Simulation summary

[optB86b-vdW on r²SCAN geometries] RhSi (Pnma), Sn migration by the vacancy mechanism, on Si's site, paired with a vacancy of Si, axes b < a < c, rich limits set by the pure elements or spontaneous vacancies, ignoring other compounds (remark: the same calculation in r2SCAN missed its lab check; diffusion in real samples may be far faster): activation energy for diffusion including vacancy formation in the rhodium-rich limit = 2.57 eV, activation energy for diffusion including vacancy formation in the silicon-rich limit = 4.13 eV
[optB86b-vdW on r²SCAN geometries] MoP (P6̄m2), bismuth diffusing by the vacancy mechanism, on P's site, paired with a vacancy of P, rich limits set by the pure elements or spontaneous vacancies, ignoring other compounds (remark: the same calculation in r2SCAN missed its lab check; diffusion in real samples may be far faster): activation energy for diffusion including vacancy formation in the molybdenum-rich limit = 4.11 eV, activation energy for diffusion including vacancy formation in the phosphorus-rich limit = 5.48 eV
[RPBE on r²SCAN geometries] HfC (Fm-3m), Fe migration by the vacancy mechanism, on C's site, paired with a vacancy of C, rich limits set by the pure elements or spontaneous vacancies, ignoring other compounds (remark: the same calculation in r2SCAN missed its lab check; diffusion in real samples may be far faster): activation energy for diffusion including vacancy formation in the hafnium-rich limit = 2.13 eV, activation energy for diffusion including vacancy formation in the carbon-rich limit = 3.25 eV
[PBEsol on r²SCAN geometries] RuSi (Pm-3m), Ge migration by the vacancy mechanism, on Ru's site, paired with a vacancy of Ru, rich limits set by the pure elements or spontaneous vacancies, ignoring other compounds (remark: the same calculation in r2SCAN missed its lab check; may not be converged with the cell's size; an upper bound; diffusion in real samples may be far faster): activation energy for diffusion including vacancy formation in the ruthenium-rich limit = 4.41 eV, activation energy for diffusion including vacancy formation in the silicon-rich limit = 3.49 eV
[optB86b-vdW on r²SCAN geometries] TiSi (Pnma), V migration by the vacancy mechanism, on Ti's site, paired with a vacancy of Ti, axes b < c < a, rich limits set by the pure elements or spontaneous vacancies, ignoring other compounds (remark: the same calculation in r2SCAN missed its lab check; diffusion in real samples may be far faster): activation energy for diffusion including vacancy formation in the titanium-rich limit = 6.47 eV, activation energy for diffusion including vacancy formation in the silicon-rich limit = 4.92 eV
[DFT (r2SCAN)] Si₂Ti (Cmcm), yttrium diffusing by the vacancy mechanism, on Ti's site, paired with a vacancy of Ti, axes a < c < b, rich limits set by the pure elements or spontaneous vacancies, ignoring other compounds (remark: this method missed its lab check; an upper bound; diffusion in real samples may be far faster): activation energy for diffusion including vacancy formation in the titanium-rich limit = 8.22 eV, activation energy for diffusion including vacancy formation in the silicon-rich limit = 6.81 eV
[RPBE on r²SCAN geometries] AlSc (Pm3̄m), cadmium diffusing by the vacancy mechanism, on Sc's site, paired with a vacancy of Sc, rich limits set by the pure elements or spontaneous vacancies, ignoring other compounds (remark: the same calculation in r2SCAN missed its lab check; the whole cell distorts, so it may depend on the cell's size; an upper bound; diffusion in real samples may be far faster): activation energy for diffusion including vacancy formation in the scandium-rich limit = 2.23 eV, activation energy for diffusion including vacancy formation in the aluminum-rich limit = 1.36 eV
[RPBE on r²SCAN geometries] Os (P6₃/mmc), calcium diffusing by the vacancy mechanism, on Os's site, paired with a vacancy of Os (remark: the same calculation in r2SCAN missed its lab check on differences between solutes): Q with thermal equilibrium vacancies = 5.08 eV, extrinsic diffusion activation energy (fixed vacancy concentration) = 2.01 eV